PBEsol run on Al3Pb (Pm-3m, cubic) finished: crystal density = 5.784 g cm⁻³, average nearest-neighbor distance = 3.081 Å, a-axis lattice constant = 4.357 Å, avg. distance from Pb to its 12 NNs = 3.081 Å, avg. distance from Al to its 12 NNs = 3.081 Å
r2SCAN run on Sc3Tl2InTe6 (C2/m, monoclinic) finished: a-axis lattice constant = 7.363 Å, cell parameter along the b axis = 12.75 Å, c = 8.432 Å, crystal density = 6.243 g cm⁻³, average nearest-neighbor distance = 3.068 Å, interaxial angle β in the conventional cell = 106.9 degrees
TPSS run on Pb3SnS2Se2 (R-3m) (remark: doubtful: it includes the strain energy of another functional's geometry) finished: formation energy per atom = -0.56 eV/atom
SevenNet-0 (machine-learned potential) run on TiNiSi (C2/m, monoclinic) finished: lowest zone-center optical phonon frequency (negative if imaginary) = 89.05 cm-1